Simulation summary

V2SnO6 (C2/c); DFT (PBEsol) (remark: doubtful); electron effective mass: 1.74 m0
orthorhombic B₂Al₃As₄Sb (Imm2, #44); r2SCAN meta-GGA (remark: doubtful); electron effective mass: 0.21 m0
PbAgTeF (P4/nmm); r2SCAN meta-GGA (remark: doubtful); electron effective mass: 0.29 m0
Na2GaH5 (P4/mmm); SCAN; electron effective mass: 0.38 m0
higher manganese silicide Mn₄Si₇, +0.8% [001] uniaxial strain; HSE06 hybrid DFT; electron effective mass: 1.41 m0
rhombohedral RbTaI₆ (R3̄m, #166); DFT-LDA (remark: doubtful: the result may owe much to the strain of another method's geometry); electron effective mass: 1.66 m0
Na2SnS2Te (Imm2); PBEsol+D3(BJ)-ATM; electron effective mass: 0.26 m0
InS (P63/mmc); r²SCAN+D3(BJ); electron effective mass: 0.18 m0 [observed: InS (orthorhombic, Pnnm): electron mass = 0.4 m_e]
rhombohedral ordered Ge₁.₅Si₁.₅N₄ (R3, #146), +3% uniaxial deformation along [0001], cell otherwise fixed; GLLB-SC; electron effective mass: 0.32 m0
monoclinic ZrMnO₄ (P2₁/c, #14), 3 GPa; r2SCAN meta-GGA; electron effective mass: 0.69 m0
trigonal In₂AlN₃ (P3m1, #156); DFT (PBEsol); electron effective mass: 0.07 m0
monoclinic Sr₃Ga₂As₄ (C2/c, #15); r2SCAN meta-GGA; electron effective mass: 0.34 m0
LuCuMgAs2 (P3m1); r2SCAN meta-GGA; electron effective mass: 0.50 m0
monoclinic Rb₂SrSn₂Te₄ (C2/m, #12); SG4; electron effective mass: 0.24 m0
tetragonal Rb₂SBr₄ (I4/mmm, #139), +4.5% shear deformation between [100] and [001]; rMS-RPBEl (remark: doubtful); electron effective mass: 1.09 m0
orthorhombic HgSe (Pnma, #62); r²SCAN+rVV10; electron effective mass: 0.27 m0 [observed: HgSe (zinc blende, F-43m): electron mass = 0.03 m_e]